First-principles data

Task: estimate the rev-vdW-DF2 result for (CH3)3CNH* on Al-terminated Al3Ta(110) (remark: this method missed its lab check).
Answer: formation energy (against CH4(g), NH3(g) and H2(g)) 1.26 eV

Q: What does r2SCAN+rVV10//rev-vdW-DF2 give for CH3C(O)CHC(CH2)O/Rh(211) (remark: the same calculation in rev-vdW-DF2 missed its lab check; the slab's lower magnetic state isn't used)?
A: The formation energy (against CH4(g), H2O(g) and H2(g)) is 4.30 eV.

Q: What does HSE06 give for F on O's site in amorphous In-Zn oxide (In:Zn = 5:1) (at an O site originally bonded to In at 2.09 Å, In at 2.10 Å, In at 2.16 Å, Fermi level at the conduction band minimum, against ½F2 and ½O2) (remark: a learned potential made the glass; not checked against measurements; one site in one model; may include the glass's own relaxation)?
A: The formation energy (charge +1) is -1.36 eV.

Task: estimate the r2SCAN+rVV10//rev-vdW-DF2 result for Co(CH2CHCH)(CO)3/Co(0001) (remark: the same calculation in rev-vdW-DF2 missed its lab check; its magnetic state may differ from rev-vdW-DF2's).
Answer: formation energy (against Co(s), CH4(g), H2O(g) and H2(g)) 7.76 eV

Q: What does optB88-vdW//rev-vdW-DF2 give for the Al(CH3CH(CH2)CH3)Br surface species on Al3Sc(111) whose outermost layer consists of Al and Sc atoms (remark: the same calculation in rev-vdW-DF2 missed its lab check)?
A: The formation energy (against Al(s), HBr(g), CH4(g) and H2(g)) is -0.26 eV.

Q: What does optB88-vdW//rev-vdW-DF2 give for SiHCl adsorbed on δ-Ni2Si(100) (b < a < c setting) with Ni termination (remark: the same calculation in rev-vdW-DF2 missed its lab check)?
A: The formation energy (against SiH4(g), HCl(g) and H2(g)) is -2.00 eV.

Task: estimate the HSE06 result for O_i in a-InGaZnO4 (quench rate 270 K/ps) (at a site where it rests at charge 0 as a peroxide ion, with O bonded to In at 2.17 Å, In at 2.23 Å, In at 2.24 Å, and O bonded to Ga at 1.90 Å, In at 2.25 Å, Fermi level at the conduction band minimum, against ½O2) (remark: a learned potential made the glass; not checked against measurements, and a related check on crystals missed; a single hole may be bound too weakly; one site in one model; a lower form of another sort isn't counted).
Answer: formation energy (charge -1) 0.34 eV

Task: estimate the optB88-vdW//rev-vdW-DF2 result for CH3N(C)CH3 adsorbed on the Al/Rh-terminated RhAl(110) surface (remark: the same calculation in rev-vdW-DF2 missed its lab check).
Answer: formation energy (against CH4(g), NH3(g) and H2(g)) 2.79 eV

Task: estimate the rev-vdW-DF2 result for the Si(CH3)2(N(C(CH3)(NCH3))(CH3))–Ni(111) adsorption system (remark: this method missed its lab check).
Answer: formation energy (against CH4(g), NH3(g), SiH4(g) and H2(g)) 2.37 eV

Task: estimate the RPBE//rev-vdW-DF2 result for SiH3/Mo(110) (remark: the same calculation in rev-vdW-DF2 missed its lab check).
Answer: formation energy (against SiH4(g) and H2(g)) -1.61 eV

Task: estimate the rev-vdW-DF2 result for P2* on Si-terminated NbSi2(10-12) (remark: this method missed its lab check; the surface itself rearranges).
Answer: formation energy (against PH3(g) and H2(g)) -2.75 eV

Task: estimate the r2SCAN result for interstitial oxygen near the interface between amorphous Al2O3 and the underlying amorphous InGa3Zn2O8 (1.2 Å into the amorphous Al2O3 from interface 2, bonded to 1 Ga + 1 O + 1 Zn at charge +2, bonded to 2 Al + 1 Zn at charge -2, Fermi level at the VBM of amorphous InGa3Zn2O8, against O2 molecules) (remark: one site in one model; includes a wider rearrangement of the stack; not converged with the cell's size; not checked against measurements).
Answer: formation energy (charge -2) 2.96 eV

Q: What does optB88-vdW//rev-vdW-DF2 give for AlI2* on Al-terminated RuAl(100) (remark: the same calculation in rev-vdW-DF2 missed its lab check)?
A: The formation energy (against Al(s), HI(g) and H2(g)) is -3.55 eV.

Q: What does r2SCAN give for the N_O defect in a-In-Ga-Zn-O with a cation ratio of In:Ga:Zn = 4:1:1 (in place of an O atom that had three In neighbors at 2.07, 2.10 and 2.23 Å, Fermi level at the bottom of the conduction band, with 1/2 N2 and 1/2 O2 as references) (remark: a learned potential made the glass; not checked against measurements, and a related check on crystals missed; one site in one model)?
A: The formation energy (charge +1) is 4.59 eV and the formation energy (charge -1) is 4.61 eV.

Task: estimate the RPBE//rev-vdW-DF2 result for HCO adsorbed on Al-terminated Al3Ti(110) (remark: the same calculation in rev-vdW-DF2 missed its lab check).
Answer: formation energy (against CH4(g), H2O(g) and H2(g)) 2.07 eV

Task: estimate the rev-vdW-DF2 result for CHCHCHO/Cu(111) (remark: this method missed its lab check).
Answer: formation energy (against CH4(g), H2O(g) and H2(g)) 4.52 eV